With PBEsol+DMFT, we obtain for ReS8Sn2V in Imm2 a largest lasting magnetic moment of any d shell in the paramagnetic regime of 0.267 μ_B, a largest instantaneous d-shell magnetic moment of 1.859 μ_B and a quasi-particle mass in units of the bare band mass of 1.273.

With PBEsol+DMFT, we obtain for Mn3Pt5 in P2/m (+1% isotropic strain within the (001) plane) a largest lasting magnetic moment of any d shell in the paramagnetic regime of 3.872 μ_B and a largest instantaneous d-shell magnetic moment of 3.988 μ_B.

Calculations on Fe8V in I4/mmm (-0.75% isotropic strain within the (001) plane) with PBEsol+DMFT yield a largest lasting magnetic moment of any d shell in the paramagnetic regime of 1.622 μ_B and a largest instantaneous d-shell magnetic moment of 2.261 μ_B.

With PBEsol+DMFT, we obtain for Fe5Mn2Pt in P4mm a largest lasting magnetic moment of any d shell in the paramagnetic regime of 3.163 μ_B and a largest instantaneous d-shell magnetic moment of 3.421 μ_B.

With PBEsol+DMFT, we obtain for AuNi2Zn in I4/mmm (-1.5% isotropic strain within the (001) plane) a largest lasting magnetic moment of any d shell in the paramagnetic regime of 0.192 μ_B, a largest instantaneous d-shell magnetic moment of 0.969 μ_B and a quasi-particle mass in units of the bare band mass of 1.835.

With PBEsol+DMFT, we obtain for N2Sc3Sn2Ti in P3m1 (+1.6% isotropic strain within the (0001) plane) a largest lasting magnetic moment of any d shell in the paramagnetic regime of 0.167 μ_B, a largest instantaneous d-shell magnetic moment of 1.576 μ_B and a quasi-particle mass in units of the bare band mass of 1.106.

Calculations on Ti2VIr2CoAl2 in P-4m2 (P-4m2 order with 100% unlike pairs) with PBEsol+DMFT yield a largest lasting magnetic moment of any d shell in the paramagnetic regime of 2.400 μ_B and a largest instantaneous d-shell magnetic moment of 2.804 μ_B.

Calculations on AsIrLaPRu in Imm2 with PBEsol+DMFT yield a largest lasting magnetic moment of any d shell in the paramagnetic regime of 0.000 μ_B, a largest instantaneous d-shell magnetic moment of 1.451 μ_B and a quasi-particle mass in units of the bare band mass of 1.034.

With PBEsol+DMFT, we obtain for MoAu3 in Pmmn a largest lasting magnetic moment of any d shell in the paramagnetic regime of 1.117 μ_B, a largest instantaneous d-shell magnetic moment of 2.181 μ_B and a quasi-particle mass in units of the bare band mass of 1.751.

Calculations on NbPd in P4/mmm with PBEsol+DMFT yield a largest lasting magnetic moment of any d shell in the paramagnetic regime of 0.132 μ_B, a largest instantaneous d-shell magnetic moment of 1.760 μ_B and a quasi-particle mass in units of the bare band mass of 1.123.

With PBEsol+DMFT, we obtain for AlBaO6Ti2 in Cm a largest lasting magnetic moment of any d shell in the paramagnetic regime of 0.986 μ_B and a largest instantaneous d-shell magnetic moment of 1.384 μ_B.

With PBEsol+DMFT, we obtain for ScPd3B in Pm-3m a largest lasting magnetic moment of any d shell in the paramagnetic regime of 0.016 μ_B, a largest instantaneous d-shell magnetic moment of 0.775 μ_B and a quasi-particle mass in units of the bare band mass of 1.017.

With PBEsol+DMFT, we obtain for Co2Ga2Ge in P-3m1 (+1% biaxial strain in the (0001) plane) a largest lasting magnetic moment of any d shell in the paramagnetic regime of 0.155 μ_B, a largest instantaneous d-shell magnetic moment of 1.370 μ_B and a quasi-particle mass in units of the bare band mass of 1.350.

Calculations on S2Se2Sn2Te2V in C2/m with PBEsol+DMFT yield a largest lasting magnetic moment of any d shell in the paramagnetic regime of 1.245 μ_B, a largest instantaneous d-shell magnetic moment of 2.128 μ_B and a quasi-particle mass in units of the bare band mass of 1.797.

Calculations on Co3Cu5Pt4 in P3m1 ([11-20] axis strained uniaxially by -1.5%) with PBEsol+DMFT yield a largest lasting magnetic moment of any d shell in the paramagnetic regime of 1.365 μ_B, a largest instantaneous d-shell magnetic moment of 1.824 μ_B and a quasi-particle mass in units of the bare band mass of 2.486.

Calculations on Ni3W in P4/mmm with PBEsol+DMFT yield a largest lasting magnetic moment of any d shell in the paramagnetic regime of 0.311 μ_B, a largest instantaneous d-shell magnetic moment of 1.040 μ_B and a quasi-particle mass in units of the bare band mass of 1.694.